Simulation summary

Q: What does r²SCAN give for Co dissolved in Al1 Os1 [Pm-3m] (chemical potentials bounded by the elemental phases or spontaneous vacancy formation, competing compounds not considered) (remark: this method missed its lab check; this route is in doubt)?
A: The equilibrium activation energy of diffusion by Os vacancies, from its most stable site (Os-rich) is 4.18 eV, the equilibrium activation energy of diffusion by Al vacancies, from its most stable site (Os-rich) is 6.81 eV, the equilibrium activation energy of diffusion by Os vacancies, from its most stable site (Al-rich) is 3.29 eV and the equilibrium activation energy of diffusion by Al vacancies, from its most stable site (Al-rich) is 9.47 eV.